First-principles data

| crystal | symmetry | system | theory | remark | Nb 3d core-level shift with respect to Nb_Hf in the +1 charge state [eV] |
|---|---|---|---|---|---|
| monoclinic HfO2 | P21/c | Nb on Hf's site next to interstitial N, charge 0, on the O site with 3 Hf at 2.04 to 2.14 Å, atom: Nb with 7 O at 1.98 to 2.31 Å and 1 N at 2.02 Å, part of the defect | PBEsol ΔSCF on r2SCAN geometries | such values missed their lab check, which had only other elements | -0.80 |